First-principles data

According to PET-MAD-S 1.6 (machine-learned potential), Ba₂In₇Sn in P4̄m2 (-1.5% uniaxial strain along [110]) has a volume of 30.3 A^3/atom. At the DFT-HSE06 level, Ba₃IrO₆ in C2/m (-2.4% biaxial strain in the (010) plane) shows a theoretical electronic band gap of 1.63 eV. At the DFT-r2SCAN level, TaW₄Cr₄ in I4/mmm shows a DOS near EF (about ±0.2 eV) of 0.494 states/eV per atom. According to DFT-PBEsol, FeNi4Zn3 in P4/mmm (-1% biaxial strain in the (001) plane) has an out-of-plane strain ε⊥ for the (001) orientation of 1.445 %. At the TASK level, C₇H₃ClN₂O₂ in P1̄ (at 6 GPa) shows a theoretical electronic band gap of 2.77 eV. According to MACE-MPA-0 (machine-learned potential), V₂Mo₅ in C2/m (remark: without LO-TO splitting) has an ω_max(Γ) of 279 cm⁻¹. According to AM05, Zr2Pt6B in Fm-3m has a ΔHf of -0.75 eV per atom. At the MACE-MPA-0 (machine-learned potential) level, Mg₂Ni₂Si₃ in C2/m shows a volume of 14.2 A^3/atom. According to DFT-r2SCAN, ZrCo₅ in F4̄3m has a Debye temperature (elastic) of 381.3 K. At the DFT-r2SCAN level, Ag2Fe2TiSe6 in P-31m (remark: doubtful: it includes the strain energy of another functional's geometry) shows a ΔHf of -0.32 eV per atom. At the PET-OMat-S (machine-learned potential) level, Mn₄GaAlN₂ in P6̄m2 shows a bulk elastic modulus of 151 GPa. According to DFT-r2SCAN, Y₅P in R3̄m has a C33 of 79.53 GPa, a C44 of 15.82 GPa, a ν (Hill average) of 0.292, a polycrystalline P-wave velocity of 4.101 km s⁻¹, an isotropic aggregate VS of 2.224 km s⁻¹ and a Debye temperature (elastic) of 234.7 K. According to DFT-r2SCAN, La₄Ir₃Ge in Pmm2 (at 3 GPa) has a DOS near EF (about ±0.2 eV) of 0.523 states/eV per atom. At the DFT-PBEsol level, Pt₅Ni in P4/mmm (no spin) shows a volume of 14.2 A^3/atom. At the SevenNet-l3i5 (machine-learned potential) level, MgTiNi4 in F-43m (remark: without LO-TO splitting) shows an ω_max(Γ) of 350 cm⁻¹. At the DFT-HSE06 level, Ti4PtNiAl6 in Imm2 shows a ΔHf of -0.59 eV per atom. According to DFT-HSE06, hcp lutetium (-0.75% uniaxial strain along [11-20]) has a lowest zone-centre optic mode frequency (negative when imaginary) of 64.01 cm⁻¹. According to DFT-r2SCAN, tetragonal scheelite bismuth vanadate (+1.6% biaxial strain in the (001) plane, other dimensions held) has an electron effective mass m* of 1.18 m_0. According to PBEsol+SOC, Co4PtSi5 in P4/m has a magnetization M of 0.12 Bohr magnetons per atom. At the DFT-HSE06 level, RbFeI3 in P63/mmc (spins 90° spiral) shows a maximum atom-resolved spin moment of 3.557 Bohr magnetons. At the HSEsol level, Rb2SeCl6 in Fm-3m shows a theoretical Eg^dir of 3.515 eV and a hole effective mass (harmonic mean over directions) of 1.934 m_0. According to DFT-PBEsol, stannite Cu₂HgSnSe₄ in I4̄2m (-1.2% biaxial strain in the (001) plane) has a reflectance at 589 nm of 32.28 %, a n at 589 nm of 3.016, an optical constant k at λ = 589 nm of 1.298, a n at 193 nm of 1.818 and an optical constant k at λ = 193 nm of 1.963. According to DFT (LDA), W₂Re₂S₇Te in Pm has a DOS near EF (about ±0.4 eV) of 0.441 states/eV per atom. At the DFT-r2SCAN level, a two-dimensional structure of Pt₃S₂Te₂Se₂ (+2% biaxial strain in its plane) shows a mean distance to the closest neighbouring atom of 2.493 angstrom, a thickness d from the bottommost to the topmost atom of 3.200 angstrom, a shortest Pt–neighbor distance in the first coordination shell of 2.406 angstrom and a longest Pt bond length in the first coordination shell of 2.698 angstrom.